DFT results

At the HSEsol level, Ba2CoPtSb2 (P-6m2) shows an electronic density of states near the Fermi level (within about 0.2 eV) of 0.198 states/eV per atom, a degree of spin polarisation around EF of -19.18 % and a highest spin magnetic moment among all atomic sites of 2.151 μB.
According to r2SCAN, C5TiV4 (R-3m) (ε_biax = -1% in the (0001) plane) has an electronic density of states near the Fermi level (within about 0.2 eV) of 0.404 states/eV per atom, an energy relative to the unstrained structure of 3.842 meV per atom and a mean in-plane stress σ∥ (positive = tensile) of -6.901 GPa.